Computed values

Ti(NMe2)4 adsorbed on Si(111), with one H on each top Si atom, molecularly adsorbed at 0.87 per nm²; r2SCAN+rVV10 (remark: not checked against measurements); E$_{ads}$ (negative for stable adsorption) -0.53 eV
AlMe3 adsorbed on amorphous Ta2O5 with 4.7 OH per nm², molecularly adsorbed at 0.79 per nm²; r2SCAN+rVV10 (remark: not checked against measurements; one small patch, and a learned potential made the glass; counts from the monomer, though the vapour can be largely dimers; the surface is metastable, as it has a lower form); E$_{ads}$ (negative for stable adsorption) -1.79 eV
Si2Cl6 adsorbed on amorphous Al2O3 with 7.2 OH per nm², coverage 0.90 per nm², intact; r2SCAN+rVV10 (remark: not checked against measurements; one small patch, and a learned potential made the glass; the surface is metastable, as it has a lower form; a bond of the surface opens); E$_{ads}$ (negative for stable adsorption) -1.37 eV
MeSO3H adsorbed on α-cristobalite SiO2(101) with 2.4 OSiMe3 and 2.4 OH per nm², molecularly adsorbed at 0.61 per nm²; ωB97M-V//r2SCAN+rVV10 (remark: not checked against measurements; distant slab atoms move, so it may depend on the cell's size; one of several forms of this termination); E$_{ads}$ (negative for stable adsorption) -0.85 eV
adsorbed Cl atom on Si-terminated tetragonal MoSi$_{2}$(112) in the presence of preadsorbed F (9.7 atoms nm⁻²), 1.24 nm² surface supercell; RPBE//rev-vdW-DF2 (remark: the same calculation in rev-vdW-DF2 missed its lab check on clean surfaces; the surface itself rearranges; the layer rearranges into a higher form than its reference, and a lower one may exist; may include a further rebuilding of the surface); adsorption energy (negative values indicate binding) -2.39 eV; ΔΔE_ads vs. clean surface (positive = weaker binding) 1.07 eV
AlCl3 adsorbed on fluorinated rutile TiO2(110), with 5.2 terminal F and 5.2 bridging F per nm², coverage 0.87 per nm², intact; RPBE-D3//r2SCAN+rVV10 (remark: not checked against measurements; the gap nearly closes, so it's sensitive to the cell and method; depends on the slab's thickness; counts from the monomer, though the vapour can be largely dimers; the surface is metastable, as it has a lower form); E$_{ads}$ (negative for stable adsorption) -0.91 eV
N2 adsorbed on bare NiSi(010), in the setting Pnma, whose b is the shortest axis, coverage 0.89 per nm², intact; vdW-DF2 (remark: not checked against measurements; the thin slab distorts; the surface is metastable, as it has a lower form); E$_{ads}$ (negative for stable adsorption) -0.11 eV
CH$_{3}$CHCH$_{2}$/Cu(111); RPBE//rev-vdW-DF2 (remark: the same calculation in rev-vdW-DF2 missed its lab check); adsorption energy (negative values indicate binding) 0.37 eV; formation energy ΔE$_{f}$ with respect to gaseous CH$_{4}$ and H$_{2}$ 3.41 eV
SiMe3(NHSiMe3) adsorbed on diamond(100)-(2×1), with one H on each dimer atom, molecularly adsorbed at 0.99 per nm²; RPBE-D3//r2SCAN+rVV10 (remark: not checked against measurements); E$_{ads}$ (negative for stable adsorption) -0.57 eV
atomic F adsorbed on a free monolayer of h-BN, coverage of 0.74 × 10¹⁴ cm⁻²; rev-vdW-DF2//r2SCAN+rVV10 (remark: not checked against measurements; the gap nearly closes, so it's sensitive to the cell and method); E$_{ads}$ (negative for stable adsorption) -1.96 eV; ΔE$_{ads}$ relative to ½ F$_{2}$(g) -0.78 eV
SiH2(NHtBu)2 adsorbed on amorphous Si3N4 with 4.3 NH2 and 4.3 NH per nm², molecularly adsorbed at 0.43 per nm²; ωB97M-V//r2SCAN+rVV10 (remark: not checked against measurements; one small patch, and a learned potential made the glass; the surface is metastable, as it has a lower form); E$_{ads}$ (negative for stable adsorption) -1.04 eV
Al(CH$_{3}$)ClF on Al/Ir-terminated IrAl(110); r2SCAN+rVV10//rev-vdW-DF2 (remark: the same calculation in rev-vdW-DF2 missed its lab check); adsorption energy (negative values indicate binding) -2.35 eV; E$_{f}$ [Al(s)/CH$_{4}$(g)/HCl(g)/HF(g)/H$_{2}$(g) references] -4.14 eV
ScI$_{3}$ on Al/Sc-terminated Al$_{3}$Sc(111); RPBE//rev-vdW-DF2 (remark: the same calculation in rev-vdW-DF2 missed its lab check); adsorption energy (negative values indicate binding) -2.21 eV; formation energy relative to Sc(s), HI(g) and H$_{2}$(g) -6.34 eV
SiFI3 adsorbed on the Si/Ti termination of Ti5Si3(0001); r2SCAN+rVV10//rev-vdW-DF2 (remark: the same calculation in rev-vdW-DF2 missed its lab check; run without spin, with rev-vdW-DF2's change with spin added; some starts fell apart, so it may be short-lived); adsorption energy (negative values indicate binding) -1.78 eV; formation energy w.r.t. HF(g) + SiH$_{4}$(g) + HI(g) + H$_{2}$(g) -5.10 eV
Al(CH3CH(CH2)CH3)Cl2 adsorbed on Al-terminated Al3Ta(110); r2SCAN+rVV10//rev-vdW-DF2 (remark: the same calculation in rev-vdW-DF2 missed its lab check); adsorption energy (negative values indicate binding) -2.28 eV; ΔE$_{f}$ [Al(s), CH$_{4}$(g), HCl(g), H$_{2}$(g) reference] -1.64 eV
iPrOH adsorbed on bare CoSi2(111), ending in a Si-Co-Si trilayer, molecularly adsorbed at 0.91 per nm²; vdW-DF2 (remark: not checked against measurements); E$_{ads}$ (negative for stable adsorption) -0.42 eV
NMe3 adsorbed on bare W(110), molecularly adsorbed at 0.88 per nm²; r2SCAN+rVV10 (remark: this method missed its lab check); E$_{ads}$ (negative for stable adsorption) -1.42 eV
MoOBr adspecies on the Si termination of Mo$_{3}$Si(110); optB88-vdW//rev-vdW-DF2 (remark: the same calculation in rev-vdW-DF2 missed its lab check); adsorption energy (negative values indicate binding) -5.16 eV; ΔE$_{f}$ [Mo(s), HBr(g), H$_{2}$O(g), H$_{2}$(g) reference] -2.06 eV
(2,4-dimethylpentadienyl)(ethylcyclopentadienyl)ruthenium adsorbed on TiN(111), with a full layer of O in the places of the next N, and H on one O in three, molecularly adsorbed at 1.08 per nm²; rev-vdW-DF2 (remark: not checked against measurements; an idealized termination); E$_{ads}$ (negative for stable adsorption) -1.13 eV
O2 adsorbed on hydroxylated monoclinic HfO2(001), with 7.6 bridging OH per nm², coverage 0.95 per nm², intact; r2SCAN+rVV10 (remark: not checked against measurements); E$_{ads}$ (negative for stable adsorption) -0.22 eV
SiMe3(OMe) adsorbed on bare NiAl(110), coverage 1.08 per nm², intact; rev-vdW-DF2 (remark: the same calculation in r2SCAN+rVV10 missed its lab check); E$_{ads}$ (negative for stable adsorption) -0.66 eV
CH3C(CH2)CH3 adsorbed on Si-terminated TaSi2(10-12); RPBE//rev-vdW-DF2 (remark: the same calculation in rev-vdW-DF2 missed its lab check); adsorption energy (negative values indicate binding) 0.15 eV; formation energy ΔE$_{f}$ with respect to gaseous CH$_{4}$ and H$_{2}$ 3.83 eV
ZrCp(NMe2)3 adsorbed on bare amorphous InGaZnO4, molecularly adsorbed at 0.86 per nm²; RPBE-D3//r2SCAN+rVV10 (remark: not checked against measurements; one small patch, and a learned potential made the glass; at best metastable, as a reacted form is lower in r2SCAN+rVV10); E$_{ads}$ (negative for stable adsorption) -3.17 eV
SiH4 adsorbed on bare InAs(110), coverage 0.64 per nm², intact; rev-vdW-DF2//r2SCAN+rVV10 (remark: the same calculation in r2SCAN+rVV10 missed its lab check); E$_{ads}$ (negative for stable adsorption) -0.27 eV
Ru(dmbd)(CO)3 adsorbed on Ru/Si-terminated CsCl-type RuSi(110), dmbd: 2,3-dimethylbutadiene; r2SCAN+rVV10//rev-vdW-DF2 (remark: the same calculation in rev-vdW-DF2 missed its lab check); adsorption energy (negative values indicate binding) -1.00 eV; ΔE$_{f}$ [Ru(s), CH$_{4}$(g), H$_{2}$O(g), H$_{2}$(g) reference] 11.65 eV
CH$_{3}$I adspecies on the Si termination of NiSi$_{2}$(111); r2SCAN+rVV10//rev-vdW-DF2 (remark: the same calculation in rev-vdW-DF2 missed its lab check); adsorption energy (negative values indicate binding) -0.40 eV; formation energy relative to CH$_{4}$(g), HI(g) and H$_{2}$(g) 0.33 eV
atomic Cl adsorbed on Al-terminated Al3Ti(110); RPBE//rev-vdW-DF2 (remark: the same calculation in rev-vdW-DF2 missed its lab check); adsorption energy (negative values indicate binding) -3.33 eV; formation energy ΔE$_{f}$ with respect to gaseous HCl and H$_{2}$ -1.13 eV
MoOCl$_{4}$(ads) on B-precovered Mo(110) with an B areal density of 23.2 × 10^14 cm⁻², 1.12 nm² surface supercell; rev-vdW-DF2 (remark: this method missed its lab check on clean surfaces; an adsorbed state may be short-lived); adsorption energy (negative values indicate binding) -2.01 eV
SiCl$_{3}$CH$_{3}$ on Si-terminated TiSi(210) (b < c < a setting); RPBE//rev-vdW-DF2 (remark: the same calculation in rev-vdW-DF2 missed its lab check); adsorption energy (negative values indicate binding) 0.18 eV; formation energy w.r.t. CH$_{4}$(g) + SiH$_{4}$(g) + HCl(g) + H$_{2}$(g) -1.78 eV
Cl adatom on clean m-ZrO$_{2}$(001), coverage of 0.93 × 10¹⁴ cm⁻²; ωB97M-V//r2SCAN+rVV10 (remark: not checked against measurements; the surface is metastable, as it has a lower form; a bond of the surface opens); E$_{ads}$ (negative for stable adsorption) -2.07 eV; ΔE$_{ads}$ relative to ½ Cl$_{2}$(g) -0.82 eV
H$_{2}$/bixbyite-Y$_{2}$O$_{3}$(111) (clean surface), molecularly adsorbed at 0.52 per nm²; r2SCAN+rVV10; E$_{ads}$ (negative for stable adsorption) -0.17 eV
SiMe3(OH) adsorbed on Si0.5Ge0.5(100)-(2×1), with one H on each dimer atom, coverage 0.82 per nm², intact; RPBE-D3//r2SCAN+rVV10 (remark: not checked against measurements; one random arrangement of the alloy); E$_{ads}$ (negative for stable adsorption) -0.39 eV